We ran PBE0-D3(BJ)//ωB97X-D3(BJ) on gaseous InO(OH) (name: hydroxooxoindium) (remark: not checked against measurements) and found that its vertical ionization energy is 9.30 eV, its IE_ad is 9.09 eV, its vertical first electron affinity is 0.79 eV, its adiabatic electron affinity (AEA) is 1.61 eV and its VDE (anion) is 2.66 eV.
When O trapped at a vacancy of Ti in TiB2 (P6/mmm) (O next to 2 B, including the vacancy's formation, O taken from O2 gas, removed Ti referred to the pure element) is calculated with PBEsol on rescaled r²SCAN geometries (remark: not checked against measurements), the heat of solution without zero-point correction is 5.86 eV and the ZPE-corrected solution energy (ZPE from r2SCAN) is 5.91 eV.
We ran harmonic transition-state theory on optB88-vdW//rev-vdW-DF2 on SiH3SiH2SiH2* → SiH3SiH2* + SiH2* on Si-terminated Mo3Si(110) (remark: the same calculation in rev-vdW-DF2 missed its lab check on barriers; an adsorbate has partly split; further bonds break past the saddle) and found that its log10 of the forward rate coefficient in s⁻¹ at 200 °C is 7.6, its log10 of the forward rate coefficient in s⁻¹ at 300 °C is 8.3, its log10 of the forward rate coefficient in s⁻¹ at 400 °C is 8.9 and its log10(k_rev/s⁻¹) at 300 °C, per site at unit coverages is 2.1.
When the gas-phase reaction Si(SiH3)Cl3 → Si(SiH3)Cl2 + Cl is calculated with ωB97M-V//PBE0-D3(BJ), the bond dissociation energy at 298 K (as an enthalpy) is 453.7 kJ mol⁻¹, the Δ_rG (298 K, 1 bar) is 409 kJ mol⁻¹, the Δ_rG (500 K, 1 bar) is 378 kJ mol⁻¹ and the Δ_rG (700 K, 1 bar) is 347 kJ mol⁻¹.